monoclinic hafnium oxide, niobium replacing hafnium, μ_tot(q = 0) = 1 μB, μ_tot(q = -1) = 2 μB; DFT-r2SCAN (remark: this method missed its lab check); (0/-) CTL above the VBM: 3.76 eV; (0/-) CTL below the CBM: 0.83 eV
amorphous ternary oxide containing gallium and zinc in a mole ratio of 5 to 1, O atom (bonded to 2 Ga and 1 Zn; 3.64 Å from the defect) at an O vacancy (charge +2; the missing O was bonded to 3 Ga and 1 Zn; nearest metals Ga at 1.9 Å, Zn at 2.4 Å, Ga at 2.4 Å, Ga at 2.5 Å and Ga at 3.2 Å); HSE06 on r²SCAN geometries (remark: such values missed their lab check; a learned potential made the glass); C_Q(¹⁷O): 3.80 MHz
C at the [0001] Σ13 (31-40) symmetric tilt grain boundary in hcp Ru, areal solute density 1/0.83 nm⁻²; RPBE (remark: only its sign in r2SCAN was checked against measurements; the host has moments that may be an artifact); Rice-Wang embrittlement energy per solute atom, signed negative for embrittlers and positive for cohesion enhancers, solute not redistributed after cleavage: -0.12 eV
Sb diffusion in the fcc Cu matrix, away from grain boundaries; DFT-r2SCAN (remark: this method missed its lab check); migration barrier of the Sb_Cu–V_Cu complex: 0.89 eV
isolated system of one neutral potassium atom and one neutral bromine atom, lowest electronic state found, relative to the separated-atom limit; scalar-relativistic LDA (remark: not checked against measurements); interatomic potential energy U(r) at r = 0.2 Å: 12055.6 eV; interatomic potential energy U(r) at r = 0.25 Å: 7356.6 eV; interatomic potential energy U(r) at r = 0.3 Å: 4786.2 eV; interatomic potential energy U(r) at r = 0.35 Å: 3298.4 eV; interatomic potential energy U(r) at r = 0.4 Å: 2375.8 eV; interatomic potential energy U(r) at r = 0.45 Å: 1717.1 eV
the gas-phase dissociative ionization e⁻ + HfCl(NH2)2 → HfCl(NH2)⁺ + NH2 + 2 e⁻; B2GP-PLYP-D3(BJ)//ωB97X-D3(BJ) (remark: not checked against measurements); thermodynamic threshold energy at 0 K: 11.30 eV
tetragonal (P42/nmc) HfO2 with Al on 6.25% of the cation sites and Nb on 6.25% of the cation sites, stress-free, one quasi-random Hf28Al2Nb2O64 cell; DFT-PBEsol (remark: the same calculation in r2SCAN+rVV10 missed its lab check; the tetragonal cell is distorted, and is tetragonal only on average); relative energy (polar Pca2_1 phase = 0): 24.3 meV per formula unit
the reaction AlH(Cp)* → AlH* + (Cp)* on Al/Ni-terminated NiAl(110); harmonic transition-state theory on rev-vdW-DF2 (remark: this method missed its lab check on barriers; the barrier may be too low, as DFT didn't follow the whole path); log10 k_fwd (s⁻¹) at 200 °C: -0.9; log10 k_fwd (s⁻¹) at 300 °C: 1.4; log10 k_fwd (s⁻¹) at 400 °C: 3.0; base-10 logarithm of the per-site reverse rate constant in s⁻¹ at 300 °C and unit coverages: 4.1
gas-phase reaction HfCpCl3 + SiF(OH)(OSiH3)2 → Hf(OSiF(OSiH3)2)Cl3 + CpH, second reactant: a molecular model of a silanol beside a fluoride; surface modeled: silica; ωB97X-D3(BJ); new Hf–O bond length in the first product: 1.92 Å; Mayer's bond order for the new hafnium-oxygen bond in the first-listed product: 1.07; Hirshfeld charge of Hf in the first product: 0.71 e; H-C bond length in the second product (bond formed by the reaction): 1.11 Å; Mayer bond index for the H-C bond formed in the second product: 0.92
the coincidence interface of Ru(0001) with N-terminated TiN(111), matched at 16:13 surface cells, rotated by 13.9°, TiN strained by 0.3% and 0.3%; r²SCAN+rVV10 (remark: not checked against measurements; an idealized interface); work of cleavage in Ru, interfacial layer retained at the interface: 6.57 J/m²
ordered Hf₀.₅Zr₀.₅O₂ (Pc, #7), carbon replacing oxygen, polar orthorhombic phase, alternating Hf/Zr (001) layers, charge state +2, O site coordinated by 2 Hf (2.12–2.24 Å) and 2 Zr (2.15–2.26 Å); DFT-r2SCAN (remark: such values missed their lab check); O 1s XPS binding energy shift from the pristine host (initial-state approximation, one atom 3.0 Å away from the defect center): 0.59 eV; O 1s XPS binding energy shift from the pristine host (initial-state approximation, one atom 3.1 Å away from the defect center): 0.23 eV; O 1s XPS binding energy shift from the pristine host (initial-state approximation, one atom 3.5 Å away from the defect center): 0.40 eV; O 1s XPS binding energy shift from the pristine host (initial-state approximation, one atom 3.8 Å away from the defect center): 0.22 eV; O 1s XPS binding energy shift from the pristine host (initial-state approximation, one atom 4.9 Å away from the defect center): 0.46 eV
aqueous conversion of [Zr(NO3)(OH)3(H2O)2] (distorted octahedral, singlet, ligand bound by 1 O) to [Zr(NO3)(OH)3(H2O)3] (capped octahedral, singlet, ligand bound by 1 O), balanced by liquid water; ligand, in any protonation state: nitrate; ωB97M-V/SMD//B3LYP-D4 with no outer waters (remark: not checked against measurements); standard Gibbs energy change at 25 °C: 22.0 kJ mol⁻¹
gaseous Nb(NH2)3, name: triamidoniobium; ωB97M-V without VV10//ωB97X-D3(BJ); total dipole moment: 0.46 D
polar Pca2₁ phase of Hf₀.₅Zr₀.₅O₂ doped with N on 9.38% of anion sites and compensated by vacancies on 4.69% of O sites, relaxed lattice parameters and positions (zero stress), one Hf₁₆Zr₁₆O₅₅N₆ SQS, no configurational averaging; DFT-PBEsol (remark: not checked against measurements; a more distorted form of the stress-free polar phase is lower); cell length a: 5.206 Å; b-axis lattice constant: 5.069 Å; lattice constant c: 5.074 Å
product complex of the gas-phase oxygen transfer RuOF4 + CO → RuF4 + CO2, 2S+1 = 1; PW6B95-D3(BJ)//ωB97X-D3(BJ) (remark: not checked against measurements); enthalpy change from the free reactants at 298 K: -211.5 kJ mol⁻¹
tetragonal (P42/nmc) ZrO2 with Ba on 3.12% of the cation sites and compensating vacancies on 1.56% of the O sites, clamped to the polar phase's (111) plane at +2% biaxial strain, in its own lowest orientation, one quasi-random Zr31BaO63 cell; r²SCAN+rVV10 (remark: the tetragonal cell is distorted, and is tetragonal only on average); effective coordination number (ECN) of Ba: 8.0; mean interatomic distance from Ba to its bonded neighbors: 2.628 Å; effective coordination number (ECN) of Zr: 6.5; mean interatomic distance from Zr to its bonded neighbors: 2.153 Å; effective coordination number (ECN) of O: 3.3; mean interatomic distance from O to its bonded neighbors: 2.157 Å
gas-phase reaction Fe(hfac)3 + H2O → Fe(OH)(hfac)2 + Hhfac, hfac: hexafluoroacetylacetonato; transition-state theory on PBE0-D3(BJ) (remark: not checked against measurements; the saddle lies below the separated products; a ground state's spin is unsure; the barrier from the reactants' complex may be much higher); log10 k_eff (s⁻¹) per molecule at 100 Pa co-reactant pressure and 200 °C: -5.2; log10 k_eff (s⁻¹) per molecule at 100 Pa co-reactant pressure and 300 °C: -3.8; log10 k_eff (s⁻¹) per molecule at 100 Pa co-reactant pressure and 400 °C: -2.9
bare Co(0001), reaction [C5H7O2]* + HfCl4 → Cl* + [C5H7O2]HfCl3* at a full inhibitor layer of acetylacetone (enol) (bound by Hacac → C5H7O2* + ½ H2; 2.7 per nm²), less one molecule per cell,, 1.47 nm² cell; r²SCAN+rVV10 (remark: not checked against measurements); E(adsorbed products) − E(separated reactants): -2.27 eV
H atom transfer from adsorbed CH₂CH to the Si-terminated NiSi₂(111) surface, leaving CH₂C*; rev-vdW-DF2 (remark: this method missed its lab check); Ea from the adsorbed reactant: 1.48 eV
β-Si3N4(0001) with 6.0 OH and 6.0 NH per nm², reaction N-H* + Hf(OiPr)4 → N-Hf(OiPr)3* + iPrOH (Hf(OiPr)4 = tetraisopropoxohafnium), 1.50 nm² cell, gas at 10 Pa; transition-state theory on rev-vdW-DF2//r²SCAN+rVV10 (remark: this method missed its lab check on sticking probabilities; a lower path may exist; the slab has a lower form; with estimated vibrations); log10(net TOF / s⁻¹) at 150 °C, without competing reactions: -2.6; log10(net TOF / s⁻¹) at 250 °C, without competing reactions: -3.1; log10(net TOF / s⁻¹) at 350 °C, without competing reactions: -3.4; log10(net TOF / s⁻¹) at 450 °C, without competing reactions: -3.6
CHCHCHCHCCHC(a) → CCHCHCHCCHC(a) + H(a) on the Ir(111) facet; rev-vdW-DF2 (remark: this method missed its lab check); Ea from the adsorbed reactant: 0.53 eV
isolated system of one neutral scandium atom and one neutral yttrium atom, lowest electronic state found, relative to the separated-atom limit; scalar-relativistic MP2 (remark: not checked against measurements; less sure, as one determinant describes the pair poorly); interatomic potential energy U(r) at r = 2.4 Å: 0.359 eV
Si(111) with a full monolayer of Cl in on-top sites, band of the Si-Cl stretch of Cl bonded to Si (mixed with the motion of the slab's own bonds; one mode per cell), cell area 1.2 nm²; DFT-PBEsol; bond length averaged over the stretching bonds: 2.065 Å
OH-terminated amorphous SiO₂ (4.1 OH nm⁻²), reaction O-H* + BuCCH → O-(BuCCH·H)* (BuCCH = 1-hexyne), 1.45 nm² supercell; rev-vdW-DF2//r²SCAN+rVV10 (remark: not checked against measurements; one patch of a glass that a learned potential made; the slab has a lower form); reaction energy to the adsorbed products relative to the separated reactants (annealed surface): -1.63 eV